Computed values

As3GaN4 in P3m1; DFT-r2SCAN; lowest optical phonon frequency at Γ (imaginary shown as negative) -196.5 cm⁻¹
HfZrMo4 in F-43m; DFT-r2SCAN; lowest optical phonon frequency at Γ (imaginary shown as negative) 139.8 cm⁻¹
Ag2Pd2SnSb in P4mm; DFT-HSE06; lowest optical phonon frequency at Γ (imaginary shown as negative) 49.01 cm⁻¹
half-Heusler HfPdSn; DFT-r2SCAN; lowest optical phonon frequency at Γ (imaginary shown as negative) 151.1 cm⁻¹